Calculations on the (110) face of Ga2AsBi in I-42d (film 10.6 angstroms in thickness) with EV93 yield an E_vac − E_CBM of 3.44 eV. With DFT (LDA), we obtain for the (100) surface of ZnTe in P42/mnm (7.4 Å film) an E_vac − E_CBM of 4.76 eV. As measured, ZnTe (cubic, F-43m) has an electron affinity of 3.5 eV.